Calculated properties

gaseous Ir((CH3)3CNH)Cl2
functional: ωB97M-V//ωB97X-D3(BJ)
remark: strong spin-orbit coupling is left out
energy of the triplet relative to the singlet: 25.5 kJ/mol

gaseous RuCl3F
functional: r²SCAN-D4//ωB97X-D3(BJ)
remark: a ground state's spin is unsure
energy of the triplet relative to the singlet: 2.2 kJ/mol
energy of the quintet relative to the singlet: -27.9 kJ/mol

gaseous Ni(Me-amd)2, Me-amd: N,N'-dimethylacetamidinate
functional: ωB97M-V//ωB97X-D3(BJ)
energy of the triplet relative to the singlet: 24.0 kJ/mol

gaseous Ni(SiHCl2)(tmeda)Cl, tmeda: tetramethylethylenediamine
functional: r²SCAN-D4//ωB97X-D3(BJ)
energy of the triplet relative to the singlet: 26.5 kJ/mol

gaseous NbH(CO)4
functional: r²SCAN-D4//ωB97X-D3(BJ)
energy of the triplet relative to the singlet: 47.2 kJ/mol

gaseous Ir(SiH3)2Cl3
functional: ωB97M-V//ωB97X-D3(BJ)
remark: a species has a lower, rearranged form; strong spin-orbit coupling is left out
energy of the triplet relative to the singlet: 31.3 kJ/mol